* o-hafnium oxide (Pca2<sub>1</sub>), substitutional carbon on the oxygen site adjacent to substitutional scandium on the hafnium site (CO–ScHf), charge 0, spin 1/2, on the O site with 3 Hf at a mean 2.10 Å, about C1 symmetry, nucleus: Hf with 6 O at 2.09 to 2.36 Å and 1 C at 2.21 Å, 2.21 Å from the atom with the most spin: DD-PBE0 on HSE06 geometries (remark: this charge is never the stable one; the electron may be partly the host's own; the isotropic part lacks core polarization) Hf-177 isotropic HFCC 36.6 MHz, axial part (A∥ − A<sub>iso</sub>)/2 of the ¹⁷⁷Hf hyperfine tensor 7.38 MHz
* α-cristobalite SiO2(101) with 4.9 single silanols per nm², reaction O-H* + O-SiH2(NEt2)* → (O)2SiH2* + HNEt2 (later ligand exchange; following O-H* + SiH2(NEt2)2 → O-SiH2(NEt2)* + HNEt2; the grafted Si is bonded to one O of the surface), 1.63 nm² cell: rev-vdW-DF2//r2SCAN+rVV10 (remark: r2SCAN+rVV10 missed its lab check on barriers) E<sub>a</sub> 0.58 eV, reverse barrier, transition-state energy minus that of an intermediate 0.80 eV
* H adatom on Ru(10-15) with 2.4 Me-amd per nm² preadsorbed, 1.69 nm² cell, Me-amd: N,N'-dimethylacetamidinate: optB88-vdW//rev-vdW-DF2 (remark: the same calculation in rev-vdW-DF2 missed its lab check on clean surfaces) E<sub>form</sub> (ref. H<sub>2</sub>(g)) -0.53 eV
* H-covered Si(001)-2×1 with rebonded SB steps, reaction Ge2H6(g) + H* → GeH3* + GeH4(g) (exchange with a surface group; the molecule's Ge atom gives one of its own H atoms to the leaving group, and takes the surface's) at a surface Si atom that is rebonded to a step, 4.73 nm² cell: transition-state theory on ωB97M-V//r2SCAN+rVV10 (remark: not checked against measurements) log10(k/s⁻¹) from the adsorbed state at 800 °C 5.7, log10(k/s⁻¹) from the adsorbed state at 1000 °C 6.9